Computed values

According to DFT-r2SCAN, Fe9Si [P4/mmm] has a formation energy of -0.06 eV per atom. At the DFT-PBEsol level, As2 Sn2 Sr1 [R-3m] shows a bulk modulus of 48 GPa.